DFT results

At the PBEsol level, Fe1 Hf2 Ir3 (Cmmm) shows a density of states within about 0.2 eV of the Fermi level of 0.761 states/eV per atom, a spin polarisation near the Fermi level of -38.45 % and a largest spin moment on one atom of 2.113 μB.

According to r²SCAN, N2 V1 Zr1 (P3m1) (+2% (0001) biaxial strain) has a strain normal to the (0001) plane of -1.704 %.

According to r²SCAN, Ga2 In1 N6 Sc3 (Amm2) (+1% (001) biaxial strain) has a lattice constant a of 4.613 Å, a lattice constant b of 3.629 Å, a lattice constant c of 18.65 Å, a density of 5.035 g/cm³, a mean distance to the nearest neighbour of 2.050 Å and a shortest distance from N to its first shell of neighbours of 1.971 Å.

At the r²SCAN level, Ag2 Ge1 Mg1 S4 (I-42m) shows a hole mass (harmonic mean over directions) of 0.525 m_e.

At the LC-ωPBE level, Al2 As3 Ga2 P1 (P3m1) (+1% [0001] uniaxial strain) shows a volume of 21.5 Å³ per atom.

According to PET-MAD-S 1.6 (machine-learned potential), Ag1 Cu1 In6 Ni4 (P2/m) (uniaxial strain ∥ [100]: +2.4%, transverse dimensions constant) has an energy relative to the unstrained cell of 5.086 meV/atom and a uniaxial stress, positive in tension of 3.617 GPa.

At the r²SCAN level, ordered Hf0.5Ti0.5Si2 (F222) (-1.2% (001) biaxial strain) shows a longest distance from Si to its first shell of neighbours of 3.270 Å and a strain normal to the (001) plane of 0.331 %.

At the SG4 level, Cu1 Nb1 Ru1 (I4mm) shows a density of states within about 0.2 eV of the Fermi level of 0.716 states/eV per atom, a mean Fermi velocity of 2.019 10⁵ m/s, a shear modulus (Hill average) of 62.59 GPa, a Young's modulus (Hill average) of 171.6 GPa, an elastic constant C11 of 262.7 GPa and an elastic constant C12 of 238.1 GPa.